First-principles data

GGA-PBEsol predicts that S substituting for Si at the (111) twin boundary in MnP-type NiSi (one solute atom per 1.14 nm²) (remark: not checked against measurements; the cut leaves faces that lie above the crystal's plain ones) has a change in ideal work of separation per segregant atom, Rice-Wang thermodynamic model, segregant at its most favourable site on either fracture surface (negative if embrittling) of -1.64 eV.
GGA-PBEsol gives S at the coincidence interface of Cu(111) with Ta-terminated rock-salt TaN(111) (one solute atom per 0.72 nm², matched at 13:9 surface cells, rotated by 13.9°, TaN strained by -2.3% and -2.3%) (remark: the same calculation in r2SCAN missed its lab check; an idealized interface, with no sites tried inside the TaN; the partner has distorted; the conductor would break within itself first) a ΔW_sep per solute atom (Rice-Wang), solute on the TaN fracture surface, negative for embrittlement of -3.31 eV.
r2SCAN meta-GGA gives Cl substituting for Al at the coincidence interface of Al3Sc(111) with Si-terminated 3C-SiC(111) (Γ = 1/1.16 atoms/nm², 4:13 interface supercell, twisted by 13.9°, SiC lattice strained 4.1% and 4.1%) (remark: this method missed its lab check; an idealized interface, with no sites tried inside the SiC; the conductor would break within itself first; includes a transfer of charge that parted faces wouldn't have) a ΔW_sep per solute atom (Rice-Wang), solute on the SiC fracture surface, negative for embrittlement of -1.89 eV and an areal change in work of separation caused by the solute (negative if embrittling), solute on the SiC fracture surface of -0.26 J/m2.
GGA-PBEsol gives Cl substituting for Ti at the coincidence interface of C54 TiSi2(001) with Si-terminated 3C-SiC(111) (a single solute atom per 0.59 nm², 3:7 in-plane cell ratio, misoriented by 10.7°, SiC strained 1.6%/1%, shortest axis taken as a and longest as c) (remark: the same calculation in r2SCAN missed its lab check; an idealized interface, with no sites tried inside the SiC; the two sides sheared, so it depends on the coverage) a ΔW_sep per solute atom (Rice-Wang), solute on the TiSi2 fracture surface, negative for embrittlement of -2.46 eV.